Calculated properties

When AgY3O (space group P4/mbm, tetragonal) is calculated with DFT-PBEsol, the lowest optical phonon at the zone centre (negative if imaginary) is 63.75 cm⁻¹.

When Ag3Pt (space group Pm-3m, cubic) is calculated with PET-OMat-S (machine-learned potential), the lowest optical phonon at the zone centre (negative if imaginary) is 108.0 cm⁻¹.

We ran PET-OMat-S (machine-learned potential) on AlAg2Ti (space group P4/mmm, tetragonal) and found that its lowest optical phonon at the zone centre (negative if imaginary) is 82.30 cm⁻¹.

We ran Stillinger-Weber (force field) on HgCdSeTe (space group R3m) and found that its lowest optical phonon at the zone centre (negative if imaginary) is 50.71 cm⁻¹.

We ran DFT-PBEsol on Ni9Rh2Cr (space group P4/mmm, tetragonal) and found that its lowest optical phonon at the zone centre (negative if imaginary) is 110.0 cm⁻¹.

We ran MACE-MPA-0 (machine-learned potential) on Al2YLa3O9 (space group P3m1, trigonal) and found that its lowest optical phonon at the zone centre (negative if imaginary) is -180.6 cm⁻¹.

We ran SevenNet-0 (machine-learned potential) on Ir3FeNb4 (space group I4/mmm, tetragonal) and found that its lowest optical phonon at the zone centre (negative if imaginary) is -43.08 cm⁻¹.

When Ni5Ir3 (space group Cmmm, orthorhombic) is calculated with MACE-MPA-0 (machine-learned potential), the lowest optical phonon at the zone centre (negative if imaginary) is 87.76 cm⁻¹.

We ran SevenNet-l3i5 (machine-learned potential) on AlGaMn4 (space group Cmmm, orthorhombic) (remark: doubtful: it relaxed to a cell whose proportions differ from the given one's by over 8%) and found that its lowest optical phonon at the zone centre (negative if imaginary) is 99.02 cm⁻¹.

When Co4Pt5Cd (space group P4/mmm) is calculated with PET-OMat-S (machine-learned potential), the lowest optical phonon at the zone centre (negative if imaginary) is 35.80 cm⁻¹.

We ran DFT (r2SCAN) on Zn5Hg2O7 (space group I-4m2, tetragonal) and found that its lowest optical phonon at the zone centre (negative if imaginary) is -39.52 cm⁻¹.

We ran DFT-PBEsol on PtPdV6 (space group Pm-3, cubic) and found that its lowest optical phonon at the zone centre (negative if imaginary) is 95.20 cm⁻¹.